DFT results

| Formula | Space group | System | Functional | DC dielectric constant specified in the AMSET settings | Effective PO phonon energy ħω_PO [meV] |
|---|---|---|---|---|---|
| tetragonal Pb4CaSe5 | #87 | temperature: 600, bands: hse06, carriers: holes, doping: 19 | phonons at Γ and the response to a field (r²SCAN+rVV10) | 75.5 | 19 |
| monoclinic Sn2ZrSe4 | #12 | - | phonons at Γ and the response to a field (r²SCAN+rVV10) | 20.6 | 19 |
| monoclinic ZnSb2 | #14 | temperature: 300, bands: hse06, carriers: holes, doping: 19 | phonons at Γ and the response to a field (r²SCAN+rVV10) | 14.9 | 17 |
| antiperovskite AuK3O | - | temperature: 900, bands: hse06, carriers: holes, doping: 19 | phonons at Γ and the response to a field (r²SCAN) | 12.3 | 23 |